Calculated properties

pristine Mo(110) compared to a-SiO2 with a surface OH density of 4.1 per nm², initial uptake of tricarbonyl(trimethylenemethane)ruthenium after the inhibitor butylphosphonic acid (100 Pa; a full layer wherever it stays), precursor partial pressure 10 Pa | transition-state theory on optB88-vdW//r²SCAN+rVV10 (no better than guessing on published processes) (remark: r2SCAN+rVV10 missed its lab check on sticking probabilities; first steps on ideal surfaces, not a film's selectivity; one patch of a glass that a learned potential made; the reference surface relaxed to a lower form; the slab has a lower form; this approach missed its lab check on selectivity; uptake on Mo(110) may be too low; uptake on SiO2 may be too high) | log10(R_Mo(110)/R_SiO2) for uptake at 150 °C: -72.3 | log10(R_Mo(110)/R_SiO2) for uptake at 250 °C: -58.7